Calculated properties

## fluorinated (-111) facet of m-HfO2 (θ_F = 18.3 nm⁻²), F atom (bonded to W; F-W 1.82 Å) of intact adsorbed WF6, θ = 0.76 nm⁻²
r2SCAN on r2SCAN+rVV10 geometries results
remark: the surface is metastable, as it has a lower form; a bond of the surface opens
atoms-in-molecules (AIM) charge on F in the ground state: -0.55 e

## one H2O molecule on suspended monolayer hexagonal BN with a 13-atom hole of the three rings around one B whose 9 rim atoms are each passivated by one H, physisorbed
HSE06-D3(BJ) on r2SCAN+rVV10 geometries results
calculated E_gap(Γ) for a sheet supercell of 92 atoms: 5.29 eV

## m-zirconium(IV) oxide, Ni substituting for Zr (Ni_Zr), charge +2, spin 1, about C1 symmetry, nucleus: Ni with 6 O at 1.84 to 2.00 Å, part of the defect, 1.92 Å from the atom with the most spin
PBEsol on HSE06 geometries results
remark: transition-metal guests' couplings missed their lab check; a lower, rearranged state exists; much of the isotropic part may be the PAW potential's error; the orbital term is left out, and may be large
⁶¹Ni isotropic hyperfine coupling constant a_iso: 7.89 MHz

## cubic carbon (space group Fd-3m), B-Sn pair (B_C–Sn_C), charge-state-specific ground-state geometry
DFT-r2SCAN results
(0/+1) defect level above the top of the valence band: 0.78 eV
pressure derivative of the (+1/0) level position above the valence-band maximum: 5 meV/GPa
pressure coefficient of the depth of the (+1/0) charge transition level below the conduction band edge: 1 meV/GPa

## zinc blende indium monophosphide (space group F-43m), P-Si pair (P_In–Si_In), charge +2, spin 1/2, about Cs symmetry, nucleus: P with 1 Si at 2.29 Å and 3 In at 2.62 Å, 3.78 Å from the atom with the most spin
DFT-HSE06 results
net spin within the atom's Voronoi cell: 0.034 electrons
s-orbital spin population in the atom's PAW sphere: 0.003 electrons
p-projected spin magnetization within the atom's PAW sphere: 0.014 electrons
d-projected spin magnetization within the atom's PAW sphere: 0.002 electrons

## Si dangling bond (backed by three C) with added NH2 near the interface of nitrided SiO2 on the polar faces of 4H-SiC, 0.7 Å into the 4H-SiC from interface 1 (4H-SiC Si face (0001), SiO2 nitrided)
DFT-r2SCAN results
remark: one site in one model; the site was built around H, so may be tight; a lower structure may be missing; its depth differs with its charge; not checked against measurements
dissociation energy into the defect plus a free NH2 radical (positive if bound), charge 0 conserved: 4.52 eV
binding energy (positive if bound) relative to a free NH2 radical (Fermi level at the VBM of 4H-SiC): 3.46 eV
binding energy (positive if bound) relative to a free NH2 radical (Fermi level at mid-gap of 4H-SiC): 4.52 eV
binding energy (positive if bound) relative to a free NH2 radical (Fermi level at the CBM of 4H-SiC): 4.36 eV

## monoclinic (P21/c) ZrO2 with La on 6.25% of cation sites and Cl on 3.12% of anion sites, zero stress, one Zr30La2O62Cl2 special quasirandom structure (SQS)
r2SCAN+rVV10 results
crystal density: 5.882 g/cc
effective phonon frequency of the polar modes: 325 1/cm

## single Co adatom on Cu(100) with Bi in a quarter of its top layer
RPBE results
remark: the same calculation in r2SCAN+rVV10 missed its lab check on metal adatoms; the adatom is metastable, as it's lower once it enters or rearranges the surface; the added element's arrangement is assumed
E_ad, free-atom reference (negative for exothermic adsorption): -2.221 eV